According to HSE12, the trigonal Sn$_{6}$InCu$_{3}$Au$_{2}$ (10$\bar{1}$0) surface (space group P$\bar{3}$m1, No. 164) (11.2 Å film) has a density of states within about 0.2 eV of the Fermi level of 0.296 states/eV per atom.
At the r2SCAN+SOC level, the hexagonal Rh$_{3}$W (10$\bar{1}$1) surface (space group P6$_{3}$/mmc, No. 194) (15.9 Å film) shows a density of states within about 0.2 eV of the Fermi level of 0.877 states/eV per atom.
According to SCAN+rVV10, the alpha-tantalum metal (001) surface (4.9 Å film) has a density of states within about 0.2 eV of the Fermi level of 0.758 states/eV per atom.
According to HSEsol, the (110) surface of Ti3Sn (space group Cmcm) (5.0 Å film) has a density of states within about 0.2 eV of the Fermi level of 1.172 states/eV per atom.
According to PBEsol, ZrPtGe (space group P63mc) has a density of states within about 0.2 eV of the Fermi level of 0.263 states/eV per atom, a shear modulus (Hill average) of 67.75 GPa, a Young's modulus (Hill average) of 177.5 GPa, an elastic constant C11 of 272.9 GPa, an elastic constant C12 of 151.8 GPa and an elastic constant C13 of 97.53 GPa.
At the WC level, a film, in (100) orientation, of NiPdCaP$_{2}$ (about 8 Å thick, with La for the outermost Ca) shows a density of states within about 0.2 eV of the Fermi level of 0.381 states/eV per atom.
According to rev-vdW-DF2, the monoclinic RuLa$_{2}$Ca (100) surface (space group C2/m, No. 12) (12.6 Å film) has a density of states within about 0.2 eV of the Fermi level of 0.770 states/eV per atom.
According to HSE06, V5Al3 (space group I-4m2) has a density of states within about 0.2 eV of the Fermi level of 0.413 states/eV per atom.
According to optB88-vdW, the tetragonal W$_{3}$Ta$_{5}$ (110) surface (space group P4/mmm, No. 123) (6.8 Å film) (remark: doubtful) has a density of states within about 0.2 eV of the Fermi level of 0.872 states/eV per atom.
According to PBEsol, a film, in (110) orientation, of PdPt$_{3}$Hf$_{2}$ (about 7 Å thick) has a density of states within about 0.2 eV of the Fermi level of 0.476 states/eV per atom.
At the r2SCAN+SOC level, tetragonal PdY$_{5}$Te$_{4}$ (space group I4/m, No. 87) shows a density of states within about 0.2 eV of the Fermi level of 0.728 states/eV per atom.
According to r2SCAN+D3(BJ), the tetragonal Au$_{2}$Sc$_{2}$Mg (100) surface (space group P4/mbm, No. 127) (11.5 Å film) (remark: doubtful: the cells may differ in a second way, such as a distortion that only some of them made, so their differences needn't come from the stated change) has a density of states within about 0.2 eV of the Fermi level of 0.703 states/eV per atom.
According to r2SCAN, tetragonal Nb$_{4}$TaCN$_{4}$ (space group I4mm, No. 107) has a density of states within about 0.2 eV of the Fermi level of 0.386 states/eV per atom.
At the BEEF-vdW level, the rhombohedral GaTi$_{2}$N (11$\bar{2}$0) surface (space group R3m, No. 160) (8.9 Å film) shows a density of states within about 0.2 eV of the Fermi level of 0.649 states/eV per atom.
According to r2SCAN, the monoclinic Zn$_{3}$NiPt (010) surface (space group C2/c, No. 15) (13.6 Å film) has a density of states within about 0.2 eV of the Fermi level of 0.291 states/eV per atom.
According to HSE12s, the monoclinic Au$_{4}$PdSc (010) surface (space group C2/m, No. 12) (12.9 Å film) has a density of states within about 0.2 eV of the Fermi level of 0.352 states/eV per atom.
According to r2SCAN+SOC, the orthorhombic In$_{5}$P$_{2}$Sb$_{3}$ (010) surface (space group Immm, No. 71) (5.8 Å film) has a density of states within about 0.2 eV of the Fermi level of 0.545 states/eV per atom.
At the HSE06 level, the (10-10) surface of Zr3RhPd2Al3 (space group P-62m) (6.2 Å film) (remark: doubtful) shows a density of states within about 0.2 eV of the Fermi level of 0.705 states/eV per atom.
According to GAM, hexagonal FeZrSb (space group P6$_{3}$mc, No. 186) has a density of states within about 0.2 eV of the Fermi level of 0.739 states/eV per atom, a spin polarisation near the Fermi level of -42.16 % and a largest spin moment on one atom of 2.032 μB.
According to r2SCAN, the (001) surface of TiNb (space group P4/nmm) (6.4 Å film) has a density of states within about 0.2 eV of the Fermi level of 1.120 states/eV per atom.
According to r2SCAN+SOC, tetragonal Au$_{2}$RhY (space group I$\bar{4}$m2, No. 119) has a density of states within about 0.2 eV of the Fermi level of 0.371 states/eV per atom and a mean Fermi velocity of 5.338 10⁵ m/s.
According to LDA, CaScTaIr2 (space group I-4m2) has a density of states within about 0.2 eV of the Fermi level of 0.719 states/eV per atom.
At the GAM level, Pd2NiAu (space group P4/mmm) shows a density of states within about 0.2 eV of the Fermi level of 1.173 states/eV per atom, a mean Fermi velocity of 2.509 10⁵ m/s, a spin polarisation near the Fermi level of -77.90 % and a largest spin moment on one atom of 0.941 μB.
At the HSE06 level, the Heusler InAu$_{2}$Th (110) surface (12.5 Å film) shows a density of states within about 0.2 eV of the Fermi level of 0.439 states/eV per atom.